First-principles data

Task: estimate the hybrid DFT (HSE06) result for cubic KNaMnH6 [F-43m] (remark: doubtful: it includes the strain energy of another functional's geometry).
Answer: ΔH_mix relative to K2MnH6 (Fm-3m) and Na2MnH6 (Fm-3m) 16.34 meV per atom